Simulation summary

## adsorbed H atom on (CH3)3CN-precovered Mo(321), (CH3)3CN precoverage 3.0 × 10¹⁴ cm⁻², surface cell area 1.67 nm²
rev-vdW-DF2 results
remark: this method missed its lab check on clean surfaces; the layer has a lower arrangement that the search missed; the search may have missed a lower arrangement of the layer
reaction energy of formation from gaseous H2: -0.86 eV

## unsupported (0001) slab of corundum-type α-Al2O3 (space group R-3c) containing 7 cation layers, 2×2 periodicity, unpassivated, Y substituted for Al at 1 per 78 Å² cell in cation layer 2 from the surface, orientation indexed to a = 4.8 Å, b = 4.8 Å, c = 13.0 Å
r²SCAN+rVV10 results
remark: not checked against measurements
dopant-induced mean bond-vector change of cation layer 1 (layers counted from the face near the dopants): 0.12 Å
dopant-induced mean bond-vector change of cation layer 2 (layers counted from the face near the dopants): 0.07 Å
dopant-induced mean bond-vector change of cation layer 3 (layers counted from the face near the dopants): 0.03 Å
dopant-induced mean bond-vector change of cation layer 4 (layers counted from the face near the dopants): 0.01 Å
dopant-induced mean bond-vector change of cation layer 5 (layers counted from the face near the dopants): 0.00 Å
dopant-induced mean bond-vector change of cation layer 6 (layers counted from the face near the dopants): 0.00 Å

## TiN (Fm-3m), adsorbed atomic H on the (100) surface, unreconstructed, with the step along [010], on the vicinal (501) surface with terraces 10.5 Å wide, one H per 8.4 Å of step, with H at the step, bonded to 1 Ti of the step's foot and 1 Ti of the step's edge
DFT-PBEsol results
remark: not checked against measurements
relative energy ΔE with respect to the most favorable terrace site: -1.01 eV

## amorphous multicomponent oxide with In, Ga and Zn cations in a mole ratio of 1:3:6, Zn atom (neighbours O at 1.94, 1.96, 2.03 and 2.08 Å; nearest metal Zn at 2.90 Å; 4.67 Å from the defect) at an O vacancy holding one H (charge 0; as H on metal; the missing O was bonded to 3 In and 1 Zn; nearest metals Zn at 2.3 Å, In at 2.3 Å, In at 2.3 Å, In at 2.6 Å and In at 3.0 Å)
HSE06 on r²SCAN geometries results
remark: not checked against measurements; a learned potential made the glass; it may ionize in a larger cell; the isotropic part lacks core polarization; this form is never the stable one in HSE06
isotropic HFCC of ⁶⁷Zn: 44.5 MHz
smallest-magnitude principal component of the zinc-67 hyperfine interaction: 43.2 MHz
intermediate-magnitude principal value of the ⁶⁷Zn hyperfine tensor: 43.6 MHz
⁶⁷Zn hyperfine principal value (largest in magnitude): 46.5 MHz

## amorphous multicomponent oxide with In, Ga and Zn cations in a mole ratio of 2:3:1, O atom (bonded to 3 In and 1 Ga; 2.96 Å from the defect) at an O vacancy (charge +2; the missing O was bonded to 2 In and 2 Ga; nearest metals Ga at 2.4 Å, In at 2.5 Å, Ga at 2.6 Å, In at 2.9 Å and In at 3.6 Å)
HSE06 on r²SCAN geometries results
remark: such values missed their lab check; a learned potential made the glass
¹⁷O quadrupole coupling constant (C_Q): 3.48 MHz

## amorphous multicomponent oxide with In, Ga and Zn cations in a mole ratio of 1:1:4, Ga atom (bonded to 4 O at 1.81 to 1.85 Å), pristine structure from quench run 6
HSE06 on r²SCAN geometries results
remark: such values missed their lab check; a learned potential made the glass
⁷¹Ga quadrupole coupling constant (C_Q): 15.5 MHz

## zinc-blende BAs, Ti incorporated on the B sublattice, defect charge -1, spin moment 2 μ_B, off-center Ti in a vacancy-interstitial-like configuration
hybrid DFT (HSE06) results
remark: from a small supercell, whose images affect the defect strongly
on-site IFC of Ti (softest axis): 16.6 eV/Å²
intermediate principal on-site spring constant k_mid of titanium: 20.4 eV/Å²
on-site force constant of Ti along the stiffest direction: 20.4 eV/Å²

## amorphous InGaZnO4 with an amorphous SiO2 overlayer, added N atom (bonded to 1 Si at 1.70 Å, 2 Zn at 1.95 to 2.20 Å and 1 In at 2.13 Å; 0.3 Å into the amorphous InGaZnO4 from the interface) at an O vacancy with 2 N in place of 2 O beside it (charge 0; 1.0 Å into the amorphous InGaZnO4 from the interface) in a stack
hybrid DFT (HSE06) results
remark: one small model of the interface; includes a wider rearrangement of the stack
q_IAO(N) in the ground state: -1.34 e

## 0.25 ML O(fcc)/Ir(111)-(2×2), Cl atom (bonded to Ir of the surface) of reacted GaCl3 (split into Cl2Ga (on Ir) and Cl (on Ir)), surface coverage 0.98 nm⁻²
RPBE ΔSCF on r²SCAN+rVV10 geometries results
remark: its lab check passed, but had no case like this; other products may be lower
binding energy of the Cl 2p3/2 photoemission line (zero at the Fermi level, calibrated using one measured line): 196.98 eV

## water attack on the SiN_x model cluster Si(NH2)2(OH)-NHSiH3 in the aqueous phase with rupture of the Si–N bond, in neat water with 2 additional explicit waters, associative route
PBE0-D3(BJ)/SMD//B3LYP-D4 results
remark: this method missed its lab check; in ωB97M-V/SMD it lies below a neighboring minimum, so is no barrier from that side
ΔG‡ for H transfer via TS3 measured from the separated reactants at 25 °C: 25.7 kJ mol⁻¹

## Si_2O≡Si dangling bond near the Si(001)/HfO2 interface, 0.4 Å into the Si from interface 1, the upper (001) face of Si against HfO2, total charge 0, reaction: Si• + HF → Si-F + H
LC-ωPBE results
remark: one path at one site in one model; an end point may not be fully relaxed; not checked against measurements
reaction energy at infinite separation of reactants and products: -0.33 eV

## an O vacancy near the interface of HfO2 on GaN(0001), 3.0 Å into the amorphous HfO2 from interface 1, the Ga face, (0001), of GaN against HfO2, at a site bonded to 3 Hf, Fermi level at the VBM of GaN, against O2 molecules
HISS results
remark: one site in one model; not checked against measurements
ΔE_f, charge state 0: 6.20 eV

## polar orthorhombic (Pca21) ZrO2 with Ce on 12.5% of the cation sites, (001) film at 0% biaxial strain, one quasi-random Zr28Ce4O64 cell, uniform polarization reversal with oxygen crossing the cation planes, through Pbcm
HSE06 on r²SCAN+rVV10 geometries results
calculated band gap (at the transition state): 3.84 eV

## alpha-cristobalite SiO2 (101) surface carrying 4.9 × 10¹⁴ single silanols/cm², loss peak (mostly the O-C stretch of CH3 bonded to O) in the infrared difference spectrum (after less before, reacting groups only, field normal to the surface, 20 cm-1 line width) of the step O-Hf(OMe)3* → O-HfH(OMe)2* + H2C=O (earlier: Hf(OMe)4 monomer binds at O-H and loses OMe as MeOH), cell area 1.6 nm²
r²SCAN+rVV10 results
remark: such values missed their lab check in r2SCAN+rVV10; the product may have lower forms
harmonic wavenumber: 1207 cm⁻¹

## RuAl (Pm-3m), Rh migration by the vacancy mechanism, on Al's site, paired with a vacancy of Al
DFT (r2SCAN) results
remark: not checked against measurements; a lower, disordered structure isn't counted; an upper bound; activation energies built on it missed their lab check
3D migration barrier: 3.72 eV
highest transition-state energy among the impurity hops, referenced to the ground-state impurity–vacancy complex: 1.52 eV

## 4H-SiC, Mg incorporated on the Si sublattice neighboring B incorporated on the C sublattice, ground-state structure at each charge state q
DD-r²SCAN results
remark: its two charges lie on unlike sites or axes; not checked against measurements
trap level E_t − E_v (−1/−2): 1.99 eV
rate of change with pressure of E_T − E_V for the (-1/-2) level: 6 meV/GPa
pressure coefficient of the (-1/-2) transition level relative to the conduction band, as depth below the CBM: -3 meV/GPa

## tmeda adsorbed on Al-terminated NiAl(100), tmeda: tetramethylethylenediamine
rev-vdW-DF2 results
remark: this method missed its lab check
chemisorption or physisorption energy (negative if bound): -1.74 eV
formation energy E_f with respect to gaseous CH4, NH3 and H2: 4.00 eV

## bare GaN(10-10) surface, ordered monolayer of the carboxylic acid C9H18O2 (R-COOH → RCOO* + H*, R = octyl, H* on a surface anion), 3.04 molecules per square nanometre, with 1 in the computational cell
r²SCAN+rVV10 on rev-vdW-DF2 geometries results
remark: this kind of calculation missed its lab check; such changes were mostly too negative
work function shift relative to the uncoated surface, from the vacuum potential step in the absence of band bending: -1.25 eV

## gaseous GeS2, name: germanium disulfide
binary-encounter-Bethe (BEB) theory on G0W0 levels//ωB97X-D3(BJ) results
remark: this method missed its lab check
peak total electron-impact ionisation cross-section: 11.1 Å²

## cubic diamond (C), substitutional Mg impurity neighboring a substitutional Ge impurity, total magnetization (μB): 0 for q = 0, 1 for q = -1
hybrid DFT (HSE06) results
remark: it has rearranged away from the named sites; such energies were too low in their lab check
vertical transition energy for radiative electron capture, initial charge state 0: 0.20 eV
E_opt (vertical), electron photoionization to the conduction band from charge -1: 2.27 eV
vertical optical emission energy, defect to valence band, charge -1 before capture: 3.02 eV
vertical excitation energy from the VBM to the defect level, initial charge state 0: 5.09 eV

## water-phase oxidation of Ge-H in the SiGe model cluster GeH(SiH3)2-H by H2O2 with HCl, concerted oxidation pathway, 3 extra explicit waters, 1 mol L⁻¹ pre-associated etchant
ωB97M-V/SMD//B3LYP-D4 results
remark: this method missed its lab check
electronic energy of the pre-reaction complex with respect to the separated reactants: -17.7 kJ mol⁻¹
electronic energy of the transition state relative to the separated reactants (Ge-O forms, H-O forms, Ge-H breaks and O-O breaks): 88.9 kJ/mol
product complex (PC) electronic energy relative to infinitely separated reactants: -416.0 kJ mol⁻¹

## protolytic ligand exchange Ta(N(CH3)2)5 + CH3OH → Ta(N(CH3)2)4(CH3O) + HN(CH3)2 in the gas phase
ωB97X-D3(BJ) results
Δ‡S at 298 K and 1 bar (singlet PES, referenced to separated reactants): -196.4 J/(mol K)
zero-point vibrational energy contribution to the enthalpy of activation from separated reactants along the singlet path: 2.6 kJ mol⁻¹

## gas-phase dissociation As(OH)(OiPr)2 → As(OH)(OiPr) + OiPr
ωB97M-V//ωB97X-D3(BJ) results
remark: not checked against measurements
ΔE_diss(0 K): 3.45 eV

## Al4Sb3As (P-43m), Rh on Al's site, an ordered alloy
DD-RSH-CAM results
remark: spin-orbit coupling matters here, and is left out; less sure for a partly filled d or f shell; a lower state may be missing
trap level E_t − E_v (+1/0): 0.33 eV
trap depth E_c − E_t (+1/0): 1.14 eV
trap level E_t − E_v (0/−1): 0.83 eV
trap depth E_c − E_t (0/−1): 0.65 eV

## the reaction Ru(CH2CHCH2)2(cod)* → Ru(CH2CHCH2)2* + cod* on Ru(0001) precovered with 7.5 CO per nm², 1.59 nm² cell, cod: 1,5-cyclooctadiene
rev-vdW-DF2 results
remark: this method missed its lab check on clean surfaces' barriers; only an estimate, as no saddle converged
intrinsic activation energy of the surface step, from the adsorbed reactant: 2.47 eV
transition-state level on the energy profile, with the gas-phase reactant as zero: 0.75 eV

## cubic CdS (F-43m, cubic), Sr incorporated on the Cd sublattice, μ_i = μ_i(pure element) for every species
rev-vdW-DF2 with HSE06 band edges results
remark: not checked against measurements
formation energy with the Fermi level at midgap: -2.22 eV
lowest-formation-energy charge state at midgap: 0.00 e

## shorted FeCAP made of (001)-oriented Pca21 Hf0.5Zr0.5O2 and (111)-oriented, titanium-terminated TiN electrodes, 8 cation planes thick, ordered alloy, rock-salt TiN strained to fit the film, single domain, polarization counted from cubic fluorite, with Sn in place of all the outermost cations at its top interface, polarized away from the top interface
PBEsol on r²SCAN+rVV10 geometries results
remark: not checked against measurements; an interface reacted; the film became distorted at an interface
normal component of the electric field within the film (negative if directed against the polarisation): -10.4 MV/cm

## AbC BaC-stacked ZrSSe on HfSe2, with ZrSSe ordered Se-Zr-S from the bottom, stacking sequence read from the bottom up, capital letters denote anions, lattice-matched by strain
HSE06 on r²SCAN+rVV10 geometries results
remark: not checked against measurements
VB edge position at Γ relative to E_vac on the upper side: -6.084 eV
contribution of layer 1 from the bottom to the valence band maximum: 99 %
contribution of layer 2 from the bottom to the valence band maximum: 1 %
energy of the conduction band bottom at M with the top-side vacuum level set to zero: -4.952 eV
contribution of layer 1 from the bottom to the conduction band minimum: 1 %
contribution of layer 2 from the bottom to the conduction band minimum: 99 %

## amorphous In-Ga oxide (In:Ga = 2:1), Ga atom (with a share of the trapped electrons; neighbours O at 1.88, 1.94 and 1.95 Å; nearest metal In at 2.73 Å; 1.62 Å from the defect) at an O vacancy holding one H (charge -1; as H on metal; the missing O was bonded to 2 In and 1 Ga; nearest metals Ga at 1.6 Å, In at 1.9 Å, In at 2.4 Å, In at 3.1 Å and Ga at 3.1 Å)
HSE06 on r²SCAN geometries results
remark: such values missed their lab check; a learned potential made the glass; metals trap two of the electrons, and in HSE06 such forms are almost never as stable as charge +1
⁷¹Ga quadrupole coupling constant (C_Q): -23.1 MHz
asymmetry parameter η of the electric field gradient tensor: 0.18

## polar orthorhombic Hf0.5Zr0.5O2 (No. 29) with 3.12% of the anions replaced by N and 1.56% of the O sites vacant to balance charge, (111) film, 0% biaxial strain, Hf16Zr16O61N2 SQS cell, homogeneous polarization switching with polar and spacer layers interchanged
HSE06 on r²SCAN+rVV10 geometries results
remark: not checked against measurements
ferroelectric switching energy barrier: 62.4 meV per formula unit

## W (Im-3m, cubic), [01-1] step (for a miscut toward (111)) on the (211) surface, unreconstructed monolayer-high step modeled by a (322) vicinal slab with 9.1 Å terraces, at the W site having 7 neighbors within a radius of 3.28 Å
DFT-PBEsol results
z − z_bulk (z along the outward normal of the vicinal surface): -0.27 Å
average bond length change relative to bulk: -4.5 %
occupied d-band center relative to the Fermi level: -2.15 eV

## outward diffusion of N at the Cu(100) surface, the most weakly bound atom of an adsorbed layer of 5.1 N atoms/nm² (3 per cell), with the others left on the surface, from its most stable site 2.15 to 4.3 Å deep to that up to 2.15 Å deep
rev-vdW-DF2 results
remark: not checked against measurements
effective barrier for the overall process, ZPE not included: 0.98 eV
change in the energy barrier on including zero-point energy: -0.03 eV
attempt frequency at 300 °C: 8.5e+12 s⁻¹